DFT results

compound & symmetry & system & functional & surface formation energy [J/m2] \\
\hline
Ti2NbZn & Fm-3m & (110) surface & r²SCAN+rVV10 & 2.18 \\